Calculated properties

crystal  space group  case  experiment  theory  remark  result
P-aurous bromide  -  nanosheet, thickness of 2 layers  -  LDA  doubtful  hole effective mass (harmonic mean over directions) 0.696 m_0
rhombohedral ScAlO3 (scandium orthoaluminate)  R3c, No. 161  -  ScAlO3 (perovskite, Pnma): shear modulus = 140 GPa (isotropic aggregate value)  PBEsol  -  hole effective mass (harmonic mean over directions) 1.074 m_0; GH 103.1 GPa; E_Hill 262.0 GPa; elastic stiffness coefficient c11 383.3 GPa; elastic stiffness coefficient c12 178.5 GPa